Computed values

LiMn2AgAs2 [P4_222]; a study of an altermagnet's splitting in HSE06 (with r²SCAN's k-mesh correction) (remark: from a coarse k-mesh); mean altermagnetic splitting in HSE06 0.066 eV
KNiBr3 [Pnma]; a test of r²SCAN+U+rVV10's magnetic order (no splitting calculated); mean altermagnetic splitting in HSE06 0.000 eV
chalcopyrite manganese silicon phosphide; a study of an altermagnet's splitting in HSE06 (with r²SCAN+rVV10's k-mesh correction) (remark: from a coarse k-mesh); mean altermagnetic splitting in HSE06 0.049 eV
Sr2Cu3O4Cl2 [I4/mmm]; a test of r²SCAN's magnetic order (no splitting calculated); mean altermagnetic splitting in HSE06 0.000 eV
Na3MnCr3O8 [R-3m]; a test of r²SCAN+U's magnetic order (no splitting calculated); mean altermagnetic splitting in HSE06 0.000 eV
iron carbonate [C2/c]; a study of an altermagnet's splitting in HSE06 (with r²SCAN+U's k-mesh correction); mean altermagnetic splitting in HSE06 0.026 eV
PbCu2Mn2Fe2S7 [C2]; a study of an altermagnet's splitting in HSE06 (with r²SCAN's k-mesh correction) (remark: from a coarse k-mesh); mean altermagnetic splitting in HSE06 0.042 eV
LiMnAs [P4/nmm]; a test of r²SCAN's magnetic order (no splitting calculated); mean altermagnetic splitting in HSE06 0.000 eV
TlCuFe2S4 [Cm]; a study of an altermagnet's splitting in HSE06 (with r²SCAN's k-mesh correction) (remark: from a coarse k-mesh); mean altermagnetic splitting in HSE06 0.097 eV
V2SI2 [I4/mmm]; a test of r²SCAN+rVV10's magnetic order (no splitting calculated); mean altermagnetic splitting in HSE06 0.000 eV
TiRuO4 [I41/a]; a study of an altermagnet's splitting in HSE06 (with r²SCAN+U's k-mesh correction) (remark: from a coarse k-mesh); mean altermagnetic splitting in HSE06 0.126 eV
FeAlO2(OH)2 [Fdd2]; a study of an altermagnet's splitting in HSE06 (with r²SCAN+rVV10's k-mesh correction) (remark: from a coarse k-mesh); mean altermagnetic splitting in HSE06 0.103 eV
ZnMnO2 [P4_12_12]; a study of an altermagnet's splitting in HSE06 (with r²SCAN+U's k-mesh correction) (remark: from a coarse k-mesh); mean altermagnetic splitting in HSE06 0.021 eV
Li5Cr2RuO8 [C2]; a test of r²SCAN's magnetic order (no splitting calculated); mean altermagnetic splitting in HSE06 0.000 eV
MnSbO4 [P2_1/c]; a test of r²SCAN+U's magnetic order (no splitting calculated); mean altermagnetic splitting in HSE06 0.000 eV
GdNbH8 [C2/c]; a test of r²SCAN's magnetic order (no splitting calculated); mean altermagnetic splitting in HSE06 0.000 eV
Co2I3Cl [P2_1]; a study of an altermagnet's splitting in HSE06 (with r²SCAN+rVV10's k-mesh correction) (remark: from a coarse k-mesh); mean altermagnetic splitting in HSE06 0.025 eV
vanadium(III) phosphate [Pmn2_1]; a test of r²SCAN+rVV10's magnetic order (no splitting calculated); mean altermagnetic splitting in HSE06 0.000 eV
CoFeO(PO4) [C2/c]; a study of an altermagnet's splitting in HSE06 (with r²SCAN+rVV10's k-mesh correction); mean altermagnetic splitting in HSE06 0.097 eV
Sr3Ru2O7F2 [P2/c]; a test of r²SCAN's magnetic order (no splitting calculated); mean altermagnetic splitting in HSE06 0.000 eV
Rb2CuMgF6 [Pmmm]; a test of r²SCAN's magnetic order (no splitting calculated); mean altermagnetic splitting in HSE06 0.000 eV
KCuNiO3 [P4_122]; a test of r²SCAN's magnetic order (no splitting calculated); mean altermagnetic splitting in HSE06 0.000 eV
NiMn(SeO3)2 [P2_1/c]; a study of an altermagnet's splitting in HSE06 (with r²SCAN+U's k-mesh correction); mean altermagnetic splitting in HSE06 0.047 eV
manganese dioxide [I4/m]; a study of an altermagnet's splitting in HSE06 (with r²SCAN+U's k-mesh correction) (remark: from a coarse k-mesh); mean altermagnetic splitting in HSE06 0.077 eV
Na2MnCl4 [Pbam]; a study of an altermagnet's splitting in HSE06 (with r²SCAN+U's k-mesh correction); mean altermagnetic splitting in HSE06 0.003 eV
layered Li2MnO3 [C2/m]; a test of r²SCAN's magnetic order (no splitting calculated); mean altermagnetic splitting in HSE06 0.000 eV
SrCuCrF7 [C2/c]; a study of an altermagnet's splitting in HSE06 (with r²SCAN's k-mesh correction) (remark: from a coarse k-mesh); mean altermagnetic splitting in HSE06 0.070 eV
Y2Tc2O7 [Fd-3m]; a test of r²SCAN's magnetic order (no splitting calculated); mean altermagnetic splitting in HSE06 0.000 eV
Y2AlCrO6 [P2_1/c]; a test of r²SCAN+U's magnetic order (no splitting calculated); mean altermagnetic splitting in HSE06 0.000 eV
LiMnP [P4/nmm]; a test of r²SCAN's magnetic order (no splitting calculated); mean altermagnetic splitting in HSE06 0.000 eV
CsCrBrCl2 [Cc]; a study of an altermagnet's splitting in HSE06 (with r²SCAN+rVV10's k-mesh correction) (remark: from a coarse k-mesh); mean altermagnetic splitting in HSE06 0.082 eV
Mn2TiO6 [P4_2/mnm]; a test of r²SCAN+U's magnetic order (no splitting calculated); mean altermagnetic splitting in HSE06 0.000 eV